ScCd3InO6 [R3m], Zn substituting for Cd (site 2 of 3), 1 in 12
functional: DFT-r2SCAN
ΔE_sub: -0.87 eV

D019 Ti3Sn [P63/mmc], Ge substituting for Sn, 1 in 6
functional: DFT-HSE06
remark: doubtful: it includes the strain energy of another functional's geometry
ΔE_sub: -0.36 eV

WV8 [I4/mmm], Mn-on-vanadium substitution (14-fold site), 1 in 24
functional: BEEF-vdW
remark: doubtful: it includes the strain energy of another functional's geometry
ΔE_sub: -0.51 eV

InCu2Ni [P4/mmm], Cd-on-In substitution, 1 in 8
functional: PET-OMat-S (machine-learned potential)
ΔE_sub: 0.32 eV

AgAuS [P21/m], Te substituting for S, 1 in 12
functional: DFT (LDA)
remark: doubtful: it includes the strain energy of another functional's geometry
ΔE_sub: 0.48 eV

Zn6CdS7 [R3m], P-on-S substitution (site 4 of 7), 1 in 21
functional: DFT-HSE06
remark: doubtful: it includes the strain energy of another functional's geometry
ΔE_sub: 3.03 eV

LaBaTe2 [R-3m], P-on-Te substitution, 1 in 14
functional: DFT-HSE06
ΔE_sub: 0.37 eV

Sn3Y5 [P6_3/mcm], As-on-Sn substitution, 1 in 12
functional: DFT-r2SCAN
ΔE_sub: -0.89 eV

CoCaSi [P4/nmm], Mn-on-Co substitution, 1 in 8
functional: mBEEF
remark: doubtful: it includes the strain energy of another functional's geometry
ΔE_sub: 1.26 eV

ordered InAs0.25Sb0.75 [P-1], S-on-As substitution, 1 in 4
functional: DFT-HSE06
ΔE_sub: -0.97 eV

Zn7Pt4Ca3 [P-1], Ta-on-Ca substitution (18-fold site), 1 in 6
functional: DFT-r2SCAN
ΔE_sub: 2.48 eV

InFe2La2 [P4/mbm], Sn-on-In substitution, 1 in 6
functional: DFT-PBEsol
ΔE_sub: -0.59 eV

In5PdCa [P4/mmm], Sn-on-In substitution (11-fold site), 1 in 20
functional: vdW-DF3-opt2
remark: doubtful: it includes the strain energy of another functional's geometry
ΔE_sub: 0.12 eV

Zn3RhCa3 [P-1], Ga-on-Zn substitution (3-fold site), 1 in 12
functional: r²SCAN+SOC
remark: doubtful: it includes the strain energy of another functional's geometry
ΔE_sub: -0.62 eV

CoCa2C2N2 [Ibam], Ga-on-Co substitution, 1 in 4
functional: DFT-PBEsol
ΔE_sub: 2.81 eV

RuYP [P-62m], Au-on-Ru substitution, 1 in 9
functional: mBEEF
remark: doubtful: it includes the strain energy of another functional's geometry
ΔE_sub: 0.49 eV

Hg2As3Br [C2/c], Zn-on-Hg substitution, 1 in 12
functional: PET-OMat-S (machine-learned potential)
ΔE_sub: -0.44 eV

SnCa2GeSe4 [P2/m], Li-on-Ge substitution, 1 in 4
functional: DFT-HSE06
ΔE_sub: -1.69 eV